{"formula": "AsBiSe3", "sg": "Pnma", "xc": "r2SCAN+rVV10", "net moment [μB/atom]": 0.00}
{"formula": "Ag11Pd2Zn7", "sg": "P4/mmm", "xc": "DFT (PBEsol)", "net moment [μB/atom]": 0.00}
{"formula": "Ba6SrYb2Al6O18", "sg": "Pnnm", "xc": "DFT (r2SCAN)", "net moment [μB/atom]": 0.00}
{"formula": "B4KMg", "sg": "P6/mmm", "xc": "DFT (r2SCAN)", "net moment [μB/atom]": 0.00}
{"formula": "B4NiO7", "sg": "F-43m", "xc": "r2SCAN+U", "net moment [μB/atom]": 0.00}
{"formula": "Bi2InO6", "sg": "P4_2/mnm", "xc": "DFT (r2SCAN)", "net moment [μB/atom]": 0.00}
{"formula": "F6InMnNa", "sg": "P4_2nm", "xc": "r2SCAN+U", "remark": "the magnetic order is undecided", "net moment [μB/atom]": 0.00}
{"formula": "Al2MgP4Si", "sg": "Pc", "xc": "DFT (r2SCAN)", "net moment [μB/atom]": 0.00}
{"formula": "Ga4Ge19Rb4", "sg": "P-43n", "xc": "DFT (r2SCAN)", "net moment [μB/atom]": 0.00}
{"formula": "Hf3N12Sc8Ta", "sg": "C2/m", "xc": "DFT (r2SCAN)", "net moment [μB/atom]": 0.00}
{"formula": "O4Sc2Zn spinel", "xc": "DFT (r2SCAN)", "net moment [μB/atom]": 0.00}
{"formula": "Be3Ni", "sg": "P3m1", "xc": "DFT (r2SCAN)", "net moment [μB/atom]": 0.00}
{"formula": "Al7NdO18Sr6", "sg": "R-3", "xc": "DFT (r2SCAN)", "remark": "4f moments left out", "net moment [μB/atom]": 0.00}
{"formula": "In2P12Zn15", "sg": "F222", "xc": "DFT (r2SCAN)", "net moment [μB/atom]": 0.00}
{"formula": "O1-NiO2", "sg": "P-3m1", "xc": "r2SCAN+U+rVV10", "net moment [μB/atom]": 0.00}
{"formula": "Cu7Ru", "sg": "Fm-3m", "xc": "DFT (r2SCAN)", "net moment [μB/atom]": 0.00}